Simulation summary

[ωB97M-V//ωB97X-D3(BJ)] electron-impact ion-pair formation from gas-phase Pb(OH)₄ yielding Pb(OH)₃⁺ and OH⁻ (remark: not checked against measurements): thermochemical threshold at 0 K = 9.49 eV
[rev-vdW-DF2] elementary step SiH₂I₂* → SiHI₂* + H* on Si-terminated MoSi₂(10-11) (hexagonal phase) (remark: not checked against measurements; the surface itself rearranges; an adsorbate has partly split): surface reaction energy ΔE, each adsorbate in its own cell = -1.22 eV
[r2SCAN+rVV10] double-layer ZrSe₂ with a 180° interlayer rotation and atomic planes stacked AbC CbA from bottom to top, anion sites in capitals, lowest plane first, at a biaxial strain of -2% (remark: not checked against measurements): E − E(AbC AcB) = 68.54 meV per unit cell, perpendicular distance between facing atomic planes of neighbouring layers = 3.671 Å
[HSE06 hybrid DFT] a-InGaZnO (In:Ga:Zn = 1:2:1) with one O atom replaced by N, where the host O atom was bonded to Ga at 1.84 and 1.93 Å, to In at 2.10 Å and to Zn at 2.30 Å (remark: a learned potential made the glass; not checked against measurements, and a related check on crystals missed; a single hole may be bound too weakly; one site in one model): (1+/0) donor level below the conduction band = 0.47 eV, (0/1-) acceptor level below the conduction band = 1.65 eV, (1+/0) donor level above the valence band = 2.20 eV, (0/1-) acceptor level above the valence band = 1.03 eV
[r2SCAN+rVV10] borophosphosilicate glass with three B and two P to 14 Si (modelled as Si28B6P4O75), reaction Si-O + NH3 → Si-NH2 + H-O of one molecule with one Si-O bond, at one 1.64 Å bond picked as typical, with the attacked Si bonded to 4 O, and the leaving O to 2 Si at an angle of 128° to the bond, at the transition state (remark: the glass is a bond-switching model): distance between the attacked Si and the leaving O = 2.22 Å, distance between the attacked Si and the N of the molecule = 1.82 Å, separation of the migrating hydrogen from the molecule-derived nitrogen = 1.44 Å, leaving O–transferred H separation = 1.07 Å
[harmonic transition-state theory on RPBE//rev-vdW-DF2] the reaction SiF3N(CH3)2* → N(CH3)2* + SiF3* on Si-terminated tetragonal WSi2(112): log10(k_rev/s⁻¹) at 300 °C, per site at unit coverages = -5.9, log10 of the reaction probability per gas-surface collision at 300 °C = -15.2
[B2GP-PLYP-D3(BJ)//ωB97X-D3(BJ)] CrBr₃⁻ + Br dissociation channel of electron attachment to an isolated CrBr₄ molecule (remark: not checked against measurements; spin-contaminated): thermochemical threshold at 0 K = -1.48 eV
[ωB97M-V/C-PCM//B3LYP-D4 with no outer waters] formation of [La(H₃SiO₄)(H₂O)₇]²⁺ and 2 H₂O from [La(H₂O)₉]³⁺ and H₃SiO₄⁻ in aqueous solution, ligand, in any protonation state: silicate (remark: the same calculation in ωB97M-V/SMD missed its lab check): log10 of the stability constant at 25 °C = 15.6
[RPBE//rev-vdW-DF2] PtSi (Pnma), (201) surface, outer planes as cut: Si/Si/Pt/PtSi at depths of 0.0/0.3/0.6/0.9 Å, axes: 5.7 × 3.6 × 6.0 Å (remark: not checked against measurements): vacuum work function = 4.73 eV [expt.: PtSi (Pnma): work function = 5.4 eV (300 K)]
[r2SCAN on rescaled PBEsol geometries] cobalt (P6₃/mmc, no. 194) (remark: not checked against measurements): bulk ballistic conductance per unit area along [2-1-10] at room temperature = 1.06 ×10¹⁵ S/m²
[PBEsol (partly with r2SCAN force constants) + T-matrix and Boltzmann transport] zinc oxide, carbon replacing zinc (C_Zn), charge state +2, off-center C, free-carrier scattering neglected, defect concentration 1×10²⁰ cm⁻³, directionally averaged (remark: the same calculation in r2SCAN missed its lab check on dopants that give free carriers; rough, as an atom is too loosely held to be harmonic): phonon thermal conductivity at room temperature with the defect's mass mismatch but unchanged force constants = 41.4 W/(m·K)
[r2SCAN with HSE06 band edges] zirconia (Pca2₁, no. 29), copper replacing zirconium (Cu_Zr) (remark: such peaks were too low in GaN; this method missed its lab check on levels): PL band maximum ħω_max for radiative capture of a CBM electron in charge state -1 = 2.75 eV